{"formula": "In₆Se₅S", "case": "2D sheet, -2% uniaxial strain along the shortest lattice vector", "xc": "DFT-PBEsol", "remark": "doubtful", "EA [eV]": 4.33}
{"formula": "GaTeCl", "case": "sheet", "xc": "DFT-HSE06", "EA [eV]": 3.91}
{"formula": "GeBiSbTe₄", "case": "2D sheet, +3% uniaxial strain along the shortest lattice vector", "xc": "DFT-PBEsol", "remark": "doubtful", "EA [eV]": 4.46}
{"formula": "GeSb₂Te₄ (GST-124)", "case": "2D sheet", "xc": "vdW-DF", "EA [eV]": 4.25}
{"formula": "SnSSe", "case": "2D sheet, lattice parameters set to PtSSe values", "xc": "DFT-PBE", "remark": "doubtful", "EA [eV]": 5.27}
{"formula": "BiSbS₃", "case": "2D sheet, lattice parameters set to BiSbSe₃ values", "xc": "DFT-PBEsol", "EA [eV]": 5.81}
{"formula": "ScSbSeSTe", "case": "2D sheet, in-plane strain: +2%, biaxial", "xc": "DFT-PBE", "remark": "doubtful", "EA [eV]": 4.74}
{"formula": "BiSbTe3", "case": "sheet", "xc": "DFT-HSE06", "EA [eV]": 4.40}
{"formula": "BiSbSe₂Te", "case": "2D sheet", "xc": "DFT-PBEsol", "EA [eV]": 4.78}
{"formula": "Hf₄SeS₇", "case": "2D sheet", "xc": "HSE06@PBE", "EA [eV]": 4.79}
{"formula": "HfSn₂S₆", "case": "2D sheet", "xc": "DFT-PBE", "EA [eV]": 5.64}
{"formula": "Sb₆SSe₂Te₆", "case": "2D sheet", "xc": "DFT-PBEsol", "remark": "doubtful", "EA [eV]": 4.17}
{"formula": "Zn₂PCl", "case": "2D sheet", "xc": "DFT-PBEsol", "remark": "doubtful", "EA [eV]": 4.00}
{"formula": "SnS2", "case": "sheet", "xc": "DFT-PBE", "EA [eV]": 5.29}
{"formula": "AuCl (aurous chloride)", "case": "2D sheet, in-plane strain: -0.5%, biaxial", "xc": "SCAN", "EA [eV]": 3.18}
{"formula": "Ga₂SeS", "case": "2D sheet, +1% uniaxial strain along the shortest lattice vector", "xc": "revTPSS", "remark": "doubtful", "EA [eV]": 3.87}
{"formula": "InGaSSe", "case": "2D sheet, in-plane strain: -0.5%, biaxial", "xc": "HSE06@PBE", "EA [eV]": 4.15}
{"formula": "BO₂N", "case": "2D sheet, uniaxially strained in-plane by +1%, normal to a shortest lattice vector, remaining dimensions unchanged", "xc": "DFT-PBEsol", "remark": "doubtful", "EA [eV]": 7.21}
{"formula": "ZnWO₄ (zinc tungsten oxide)", "case": "2D sheet, in-plane strain: +2%, biaxial", "xc": "DFT-HSE06", "EA [eV]": 3.84}
{"formula": "MoO₃ (molybdic anhydride)", "case": "2D sheet, in-plane strain: +2.4%, biaxial", "xc": "HSE06@PBE", "EA [eV]": 6.11}
{"formula": "PbCl₂ (plumbous chloride)", "case": "2D sheet", "xc": "revPBE", "EA [eV]": 4.01}
{"formula": "TlGaTe₂ (thallium gallium ditelluride)", "case": "2D sheet", "xc": "DFT-HSE06", "remark": "doubtful", "EA [eV]": 4.30}
{"formula": "Ti₂Cl₃Br₃", "case": "2D sheet, in-plane strain: +0.5%, biaxial", "xc": "PBE+rVV10L", "remark": "doubtful", "EA [eV]": 5.01}
{"formula": "SnBiSbTe₄", "case": "2D sheet, uniaxial ΔL/L0 = +1% along the in-plane direction orthogonal to a shortest lattice vector", "xc": "HSE06@PBE", "EA [eV]": 4.27}
{"formula": "GeBi2Te4", "case": "sheet, +2% uniaxial strain along a shortest lattice vector", "xc": "PW91", "EA [eV]": 4.32}
{"formula": "GeS", "case": "sheet", "xc": "DFT-PBE", "EA [eV]": 3.35}
{"formula": "In₂Sb₂STe₅", "case": "2D sheet, lattice parameters set to Bi₂Sb₂STe₅ values", "xc": "r2SCAN+D3(BJ)", "remark": "doubtful", "EA [eV]": 4.95}
{"formula": "ZrSSe", "case": "2D sheet", "xc": "DFT-PBE", "EA [eV]": 5.15}
{"formula": "GeS₂ (germanium disulphide)", "case": "2D sheet", "xc": "HSE06@PBE", "EA [eV]": 3.71}
{"formula": "Mo2S3Se", "case": "sheet", "xc": "DFT (LDA)", "remark": "doubtful", "EA [eV]": 4.03}
{"formula": "WMoS₂Te₂", "case": "2D sheet", "xc": "DFT-r2SCAN", "remark": "doubtful", "EA [eV]": 3.20}
{"formula": "HfTiS₂Se₂", "case": "2D sheet, +1% uniaxial strain along the shortest lattice vector", "xc": "DFT-PBE", "remark": "doubtful", "EA [eV]": 5.51}